Simulation summary

Crystal & Symmetry & Method & Mean interband ε2 from 800 to 2500 nm \\
\hline
PrCu2Sn2 & P4/nmm & DFT-r2SCAN & 26 \\
Hf₆WZn₅ intermetallic & Cmmm & DFT-r2SCAN & 22 \\
ordered Hf₀.₇₅Zr₀.₂₅Ir₃ & P4/mmm & DFT-r2SCAN & 35 \\
Ca₃Rh₂H (calcium rhodium hydride) & C2/c & DFT-r2SCAN & 16 \\
Pd₂Cu₂Au₇ intermetallic & Immm & DFT-r2SCAN & 20 \\
TaTiSi₂As₂ & P4mm & DFT-r2SCAN & 17 \\
ScRuPdAl intermetallic & Pmmm & DFT-r2SCAN & 34 \\
NiCu₂Al₂ intermetallic & C2/c & DFT-r2SCAN & 28 \\
Ti₄N₃ (titanium nitride) & C2/m & DFT-r2SCAN & 29 \\
La₆CN₃F₂ & C2/m & DFT-r2SCAN & 11 \\
Pd₈AgBi₂ intermetallic & C2/m & DFT-r2SCAN & 52 \\
YZrGa₄ intermetallic & I-4m2 & DFT-r2SCAN & 23 \\